DFT results

According to HSE06-D3(BJ)//r2SCAN+rVV10, the reaction N-H* + GeH4 → N-GeH3* + H2 on NH2/NH-terminated amorphous Si3N4 (4.3 NH2/nm², 4.3 NH/nm²) (1.16 nm² cell) (remark: r2SCAN+rVV10 missed its lab check on barriers; its edge-sharing tetrahedra may be unusually reactive; one patch of a glass that a learned potential made; the slab has a lower form) has an energy barrier with respect to the adsorbed state of 1.94 eV and a ΔE_TS (vs. separated reactants) of 1.49 eV.
According to DD-RSH-CAM, a substitutional Ba impurity at the Ce site (BaCe) in ceria (CeO2) in No. 225 has a nearest-neighbour Ba–O distance, charge state +2 of 2.56 Å, a Ba off-site displacement, q = +2 of 0.06 Å, a nearest-neighbour Ba–O distance, charge state 0 of 2.56 Å, a Ba off-site displacement, q = 0 of 0.12 Å, a nearest-neighbour Ba–O distance, charge state -2 of 2.59 Å and a Ba off-site displacement, q = -2 of 0.00 Å.
According to ωB97M-V//r2SCAN+rVV10, BF3 on 4H-polytype SiC(0001) whose top Si atoms each carry one H (coverage 1.02 per nm², intact) (remark: not checked against measurements) has an adsorption energy, negative when adsorption is favourable of -0.18 eV.
According to DD-r2SCAN, N on O's site next to Ti on Ga's site in β-Ga2O3 in C2/m (in its lowest form at each charge) (remark: not checked against measurements) has an Ω_rel at q = 0 of 2.7 Å3, a slope of the defect formation energy versus biaxial strain in the (001) plane (tensile positive) for charge state 0 of -58 meV/% and a ∂E_form/∂ε for [100] uniaxial loading with free lateral relaxation, tensile strain positive, charge 0 of -19 meV/%.
At the HSE06 on r2SCAN+rVV10 geometries level, 4-layer MoSe2 with AbA BcB CaC AbA stacking (sites lettered from the bottom, anions in capitals) (remark: not checked against measurements) shows a Γ-point valence band edge referenced to the upper vacuum level of -5.506 eV, a proportion of the valence-band-edge state localised in layer 1 from the bottom of 4 %, a proportion of the valence-band-edge state localised in layer 2 from the bottom of 28 %, a proportion of the valence-band-edge state localised in layer 3 from the bottom of 49 %, a proportion of the valence-band-edge state localised in layer 4 from the bottom of 18 % and a conduction band minimum at 0.56 of the way along Γ–K relative to the top vacuum level of -3.969 eV.
At the HSE06 on r2SCAN geometries level, a single interstitial Ge atom in a-Si3N4 (charge +2, Fermi level at mid-gap, mean over cells' lowest sites) (remark: not checked against measurements; a learned potential made the glass; the guest binds to a flaw of the glass in some cells) shows an insertion energy relative to an isolated Ge atom of -1.07 eV.
At the PBE0-D3(BJ)/SMD//B3LYP-D4 level, aqueous Si-N scission with the HF/H3O⁺ pair as the etchant (Si(CH3)(NH2)2-NHSiH3 cluster for SiCN) (3 further explicit waters, etchant at 1 mol/L, its parts already together, associative path) (remark: this method missed its lab check; probably overstates the barrier, as another protonated group would leave first; another path, with a much lower barrier, may be taken instead; ωB97M-V's Si-N barriers are far below those from measured etch rates) shows a free energy of activation ΔG_act (25 °C, max. rise from reactants or any prior minimum) of 43.5 kJ/mol and a per-bond log10 TST rate (rate in s⁻¹) for 1 M preassociated etchant at T = 25 °C of 5.2.
At the LDA level, CaTiO3 (perovskite) ((001) film at +2% biaxial strain, space group Pmn21) (remark: not checked against measurements) shows an elastic strain energy relative to the stress-free state of 49.0 meV per formula unit and a mean in-plane stress (positive for tension) of 6.0 GPa.